First-principles data

| formula | symmetry | system | theory | remark | result |
|---|---|---|---|---|---|
| MgO | Fm-3m | Ag on Mg's site, charge +1, spin 1, about Oh symmetry | DD-PBE0 on HSE06 geometries | - | total spin population on the Ag atoms 0.81 electrons; total spin population on the Mg atoms 0.00 electrons; total spin population on the O atoms 1.19 electrons |
| wurtzite GaN | P6_3mc | silver replacing gallium, +1 charge state, S = 3/2, near-C3v symmetry | r2SCAN on HSE06 geometries | - | total spin population on the Ag atoms 0.55 electrons; total spin population on the Ga atoms -0.02 electrons; total spin population on the N atoms 2.47 electrons |
| zincblende GaAs | F-43m | silver replacing gallium, -1 charge state, S = 1/2, symmetry close to C1 | DD-PBE0 on HSE06 geometries | sensitive to the k-mesh | total spin population on the Ag atoms 0.12 electrons; total spin population on the As atoms 0.75 electrons; total spin population on the Ga atoms 0.13 electrons |
| monoclinic ZrO2 | P21/c | Ag on Zr's site, charge -2, spin 1/2, about C1 symmetry | DD-PBE0 on HSE06 geometries | - | total spin population on the Ag atoms 0.51 electrons; total spin population on the O atoms 0.47 electrons; total spin population on the Zr atoms 0.01 electrons |